First-principles data

At the PBEsol level, CaBi2 (space group Cmcm) shows a shear modulus G of 22 GPa and an E-modulus of 56 GPa.
At the r2SCAN+U level, Na3Co3MnO8 (space group R-3m) shows a net magnetization of 0.0 μ_B/atom.
According to r²SCAN, Ta5Sb4 (space group I4/m, No. 87) has a shear modulus G of 59 GPa and an E-modulus of 150 GPa.
According to G0W0 from r2SCAN, Al2Nb5C3 (space group R-3m, No. 166) has a τe at 2 eV (G₀W₀) of 8.6 fs, a hot-electron inelastic mean free path at 2 eV calculated with G0W0 of 2.9 nm, a hot-electron inelastic mean free path at 5 eV calculated with G0W0 of 0.6 nm, a quasihole lifetime at 2 eV from one-shot GW of 10.4 fs and an inelastic mean free path (IMFP) of 2 eV holes from G₀W₀ of 3.1 nm.
According to r²SCAN, Sc2Mg2Hf (space group I4/mmm) has a net magnetization of 0.0 μ_B/atom.
At the HSE06 level, CdSc2S4 (space group Fd-3m) shows a calculated smallest direct band-gap energy Eg,dir of 1.97 eV, a calculated band gap including spin-orbit coupling of 1.94 eV, a crystal density of 3.51 g/cc and a formation energy with respect to competing phases of -23 meV per atom. Experiment gives it a band gap of 2.3 eV (spinel) and an optical gap of 2.3 eV (spinel, optical absorption).
At the HSE06 level, SnGaCuS4 (space group I-4, No. 82) shows a calculated energy band gap of 2.1 eV.
According to r²SCAN, magnesium disulfate (space group P-1, No. 2) has an aa component of the lattice thermal conductivity tensor at 300 K (BTE with r2SCAN force constants) of 2.27 W/(m K), a κL along b at 300 K (r2SCAN, phonon BTE) of 1.76 W/(m K), a lattice thermal conductivity along the c axis at 300 K (BTE, r2SCAN) of 1.53 W/(m K), a κ-weighted median phonon MFP (r2SCAN, BTE, 300 K) of 9.2 nm, a κL (avg., isotopically pure, 300 K, r2SCAN-BTE) of 1.81 W/(m K) and a 4ph scattering rate Γ_4ph normalised by the total rate for heat-carrying modes at 300 K (BTE with r2SCAN force constants) of 37.4 %.
At the phonons alone in r2SCAN, at 300 K level, ScHf2N3 (space group C2/m) shows a r2SCAN electron mean free path at 300 K of 7.2 nm.
According to r²SCAN, ZnPd2 (space group Pnma, No. 62) has a bulk modulus of 166 GPa.
At the r²SCAN level, Ni9TaSb2 (space group P4/mmm, No. 123) shows a bulk modulus of 198 GPa.
At the r²SCAN level, V3N2 (space group P31m) shows an E_f of -1.1 eV atom⁻¹.
At the r²SCAN level, Ti2ZrSb (space group P42/mmc, No. 131) shows a shear modulus G of 41 GPa and an E-modulus of 110 GPa.
According to HSE06+D3, BaZnCl4 (space group Pnna) has an E_f of -2.2 eV atom⁻¹.
At the r²SCAN level, Lu2Cu2In (space group P4/mbm) shows a net magnetization of 0.0 μ_B/atom.
At the Boltzmann equation in the hybrid HSE06 level, Sr2Bi2O5 (space group P21/m) shows a relative coherence contribution to the lattice thermal conductivity at 300 K (BTE, HSE06) of 9.82 %, a HSE06 Boltzmann-transport lattice thermal conductivity anisotropy (highest/lowest direction) at 300 K of 2.18, a LTC in the most thermally resistive direction at 300 K from the phonon Boltzmann equation at the HSE06 level of 1.37 W/(m K), an avg. phonon linewidth/frequency (300 K, BTE, HSE06) of 3.25 %, a HSE06-BTE ⟨κl⟩ at 300 K of 2.46 W/(m K) and an average lattice thermal conductivity at 300 K for a grain size of 20 nm (HSE06) of 1.21 W/(m K).